crystal	space group	system	functional	remark	result	experiment
TiNi₂Ga	P4/mmm, tetragonal	-	GGA-PBEsol	-	density of states within about 0.2 eV of the Fermi level 0.801 states/eV per atom; mean Fermi velocity 2.649 10⁵ m/s; shear modulus (Hill average) 54.39 GPa; Young's modulus (Hill average) 147.5 GPa; elastic constant C11 206.5 GPa; elastic constant C12 161.1 GPa	-
HgZn₄S₃Se₂	Imm2, orthorhombic	-	PET-OMat-S (machine-learned potential)	-	lowest optical phonon at the zone centre (negative if imaginary) 28.47 cm⁻¹	-
BaSn₇P₁₀	P1, triclinic	-	r²SCAN	doubtful	hole mass (harmonic mean over directions) 0.743 m_e	-
BeZn₂Se₂Te	P3m1, trigonal	+2.25% biaxial strain parallel to (101̄0), zero out-of-plane strain	r²SCAN	-	hole mass (harmonic mean over directions) 0.333 m_e; energy relative to the unstrained cell 10.16 meV/atom; mean in-plane stress, positive in tension 3.104 GPa	-
Zr3Co2Cu	P4/mmm	-	EAM (force field)	-	elastic constant C44 74.09 GPa; Poisson's ratio (Hill average) 0.346; longitudinal speed of sound in a polycrystal 4.850 km/s; transverse speed of sound in a polycrystal 2.355 km/s; elastic Debye temperature 311.8 K	-
BeZn₄Se₂Te₃	R3m, rhombohedral	-	SevenNet-0 (machine-learned potential)	-	bulk modulus 49 GPa	-
cadmoselite (CdSe)	-	-	EV93	-	hole mass (harmonic mean over directions) 0.342 m_e	hole mass 0.6 m_e (density-of-states)
Cu2CrGeSe4	I-42m	-	GGA-PBEsol	-	density of states within about 0.2 eV of the Fermi level 0.478 states/eV per atom; spin polarisation near the Fermi level 70.09 %; largest spin moment on one atom 3.208 μB	-
NbAg₃	P4/nmm, tetragonal	uniaxially strained by -1% along [001]	r²SCAN	-	mean transverse strain 0.316 %	-
ZrCoNi₂Al₄	P4/mmm, tetragonal	-	WC	-	calculated band gap 0.0 eV	-
hexagonal Pt₂Si	-	+4.5% shear, axes [11̄00] and [0001]	DFT-LDA	-	density of states within about 0.2 eV of the Fermi level 0.214 states/eV per atom	-
AgCuSe	P6₃/mmc, hexagonal	-	DFT-LDA	-	density of states within about 0.2 eV of the Fermi level 0.039 states/eV per atom	-